Q: What does ωB97M-V//r²SCAN+rVV10 give for the reaction F* + HfCl4 → Cl* + HfFCl3 on amorphous HfO2 with 6.7 F per nm² (1.19 nm² cell) (remark: not checked against measurements; one patch of a glass that a learned potential made; the slab has a lower form)?
A: The reaction energy (from the separated reactants to the adsorbed products) is -1.87 eV, the reaction energy (from the separated reactants to the separated products) is 0.03 eV and the desorption energy of the gaseous product is 1.90 eV.